Calculated properties

Compound  Symmetry  Functional  Result
orthorhombic CaTi2O5  No. 63  DFT-r2SCAN  density 3.56 g/cm³; energy above competing phases 68 meV/atom; cohesive energy 6.54 eV/atom
P4S6I2  P1  r2SCAN+D4  density 2.58 g/cm³; energy above competing phases 78 meV/atom